Calculated properties

Q: What does DFT-r2SCAN give for a Ga atom (bonded to 4 O; 2.95 Å from the defect) at interstitial H (charge +1; as a hydroxyl; nearest metals In at 2.7 Å, In at 2.7 Å, Ga at 2.9 Å, In at 3.6 Å and Ga at 4.0 Å) in amorphous InGaZnO₄ with a low mass density of 5.53 g cm⁻³ (remark: such values missed their lab check; a learned potential made the glass)?
A: The ⁷¹Ga QCC (C_Q) is 16.0 MHz and the EFG tensor asymmetry is 0.46.